First-principles data

formula & symmetry & system & method & density of states within about 0.2 eV of the Fermi level [states/eV per atom] & energy relative to the unstrained cell [meV/atom] & uniaxial stress, positive in tension [GPa] \\
\hline
vanadium diphosphide (VP$_{2}$) & C2/m & under uniaxial strain of +1.6% in the [001] direction & r2SCAN+D3(BJ) & 0.153 & 3.594 & 5.250 \\